First-principles data

DFT (PBEsol) run on GaNb₃C₂ (P6₃/mmc), Hf_Nb center (3-fold site), 1 out of 24 finished: N(E) within ~0.4 eV of EF = 0.316 states/eV per atom